Calculated properties

DD-RSH-CAM run on ZnAl2SnN4 in I-42m finished: computed minimum direct band gap = 3.430 eV
LAK run on CaNi₃Al₂ in P6/mmm, #191, at 4 GPa finished: computed energy gap = 0.00 eV
mTASK run on LiIrSe2 in R-3m, -1.5% biaxial strain in the (11-20) plane finished: computed minimum direct band gap = 1.645 eV
PET-MAD-S 1.6+D3(BJ) (machine-learned potential) run on WAlO₄ in C2/m, #12, +1.5% shear strain between [100] and [010] finished: lowest ω_opt(Γ) (< 0 if imaginary) = 160.1 cm⁻¹